methylated a-SiO2 representing SiOCH, with surface densities of 2.8 nm⁻² for Si-CH3 and 1.4 nm⁻² for OH, (2,4-dimethylpentadienyl)(ethylcyclopentadienyl)ruthenium adsorbed on a full inhibitor layer of acetic acid (bound by AcOH + OH* → C2H3O2* + H2O; 0.7 per nm²), 1.45 nm² periodic slab, gas held at 10 Pa | transition-state theory on ωB97M-V//r²SCAN+rVV10 (remark: not checked against measurements; one patch of a glass that a learned potential made; the slab may have a lower form; with estimated vibrations) | log10 of the equilibrium fractional coverage by the intact molecule, ignoring reactions (250 °C) -8.4